{"formula": "O vacancy near the o-Hf0.5Zr0.5O2(100)/a-Al2O3 interface", "case": "distance to interface 2 = 1.9 Å, in a-Al2O3, Al coordination number 3", "xc": "HISS", "remark": "one site in one model; not converged with the cell's size; a lower structure may be missing; the same calculation in HSE06 missed its lab check", "transition level above valence band of orthorhombic Hf0.5Zr0.5O2 (+2/0) [eV]": 4.53}
{"formula": "an O vacancy with added H near the interface of orthorhombic Hf0.5Zr0.5O2(100) on amorphous SiO2", "case": "1.8 Å into the orthorhombic Hf0.5Zr0.5O2 from interface 1", "xc": "HISS", "remark": "one site in one model; a metastable level in HSE06; the passivant doesn't stay bonded at the defect; a nearby site is lower; a lower state of another sort isn't counted; includes a wider rearrangement of the stack; its depth differs with its charge; the same calculation in HSE06 missed its lab check", "transition level above valence band of orthorhombic Hf0.5Zr0.5O2 (+3/+2) [eV]": 4.83}